Simulation summary

Within OFR2, Fe3Sn (space group P63/mmc) is found to have a formation energy of 0.1 eV per atom.

Within r²SCAN, S4 Sc3 (space group #220) is found to have a formation energy of -2.0 eV per atom.

YCrGeO5 (space group Pbam) was studied in r2SCAN+U, where its formation energy equals -2.8 eV per atom.

Ba2 Pt1 Zn1 (space group #160) was studied in optB86b-vdW, where its formation energy equals -0.6 eV per atom.

Pd2 Sc7 Te2 (space group #44) was studied in r²SCAN, where its formation energy equals -0.8 eV per atom.

Within r²SCAN, ordered In0.75Al1.25O3 (space group #230) is found to have a formation energy of -2.7 eV per atom.

Within r²SCAN, Ca4ZnO5 (space group R-3m) is found to have a formation energy of -2.9 eV per atom.

Within r2SCAN+U, Ni1 O3 Ta1 (space group #2) is found to have a formation energy of -2.2 eV per atom.

Within r²SCAN, B4 Mn1 V1 W1 (space group #44) is found to have a formation energy of -0.5 eV per atom.

Within r2SCAN+rVV10, Te4 Zr1 (space group #124) is found to have a formation energy of -0.7 eV per atom.

Within HSEsol, Cu1 Pt2 S4 (space group #10) is found to have a formation energy of -0.5 eV per atom.

Al2 C3 V5 (space group #166) was studied in r²SCAN, where its formation energy equals -0.6 eV per atom.

Within r²SCAN, wurtzite BeSe is found to have a formation energy of -0.9 eV per atom.

Within r²SCAN, Hf1 O6 Sr4 (space group #167) is found to have a formation energy of -3.2 eV per atom.

Within r²SCAN, Cu2 Ga1 Sn1 (space group #225) is found to have a formation energy of 0.2 eV per atom.

Within r²SCAN, B1 Na1 S2 (space group #167) is found to have a formation energy of -0.9 eV per atom.

In3 O6 Sn1 (space group #148) was studied in r²SCAN, where its formation energy equals -1.7 eV per atom.

Co3Ir5 (space group C2/c) was studied in r²SCAN, where its formation energy equals 0.0 eV per atom.

Cu3TaSe3S (space group R3m) was studied in r2SCAN+D4, where its formation energy equals -0.6 eV per atom.

Within GGA-PBEsol, Li2Sr2Ge3 (space group Cmcm) is found to have a formation energy of -0.5 eV per atom.

Within r²SCAN, delafossite CuTaN2 (space group R-3m) is found to have a formation energy of -0.7 eV per atom.

Hf4C2N (space group C2/m) was studied in r²SCAN, where its formation energy equals -1.2 eV per atom.

Within r2SCAN+U, B2 Ce1 Ni1 O6 (space group #148) is found to have a formation energy of -2.7 eV per atom.

Li4Ni3Sn3Sb2O16 (space group Cm) was studied in r2SCAN+U, where its formation energy equals -1.8 eV per atom.